With r²SCAN, we obtain for S diffusion along the [1-100] symmetric tilt boundary with a (11-21) boundary plane in hcp Ru (remark: this method missed its lab check) a Q = E_f + Em along [1-100] (E_f = 0 if no defect must form) of 2.91 eV, a Q = E_f + Em along [11-2-6] (E_f = 0 if no defect must form) of 3.05 eV, an activation energy in the easiest direction minus the bulk value of -0.09 eV and an activation energy in the easiest direction minus the bulk value, plus the segregation energy of -1.49 eV.